Simulation summary

compound; symmetry; functional; remark; energy of mixing ΔE_mix (reference states: GaN and BN, both in space group F4̄3m) [meV per atom]
tetragonal GaBN₂; #115; PET-OMAD-S (machine-learned potential); doubtful: the cell and its end members may not have kept one structure; 331.5